formula, method, remark, result
HfN/Ge(001) contact, r2SCAN with HSE06 band edges, this method failed its lab check, Schottky barrier Φ_n 0.54 eV; Schottky barrier Φ_p 0.11 eV
ErAu on Ge(111), r2SCAN with HSE06 band edges, this method failed its lab check; 4f levels left out, Schottky barrier Φ_n 0.39 eV; Schottky barrier Φ_p 0.26 eV
cubic SrMg(100)/scheelite-type CaZnF₄(001), r2SCAN+rVV10 with HSE06 band edges, this method failed a lab check: a barrier's change between two metals on one substrate, Schottky barrier Φ_n 0.47 eV; Schottky barrier Φ_p 7.35 eV
film of Rh(001) on 4H-type SiC(101̄0), r2SCAN+rVV10 with HSE06 band edges, -, Schottky barrier Φ_n 1.85 eV